{"compound": "Ca3Au2Si3", "space_group": "Cmcm", "method": "r2SCAN meta-GGA", "real permittivity ε′ at 633 nm": 5.1, "imaginary dielectric function ε2(633 nm)": 16}
{"compound": "PtB", "space_group": "P-3m1", "method": "r2SCAN meta-GGA", "real permittivity ε′ at 633 nm": 13, "imaginary dielectric function ε2(633 nm)": 25}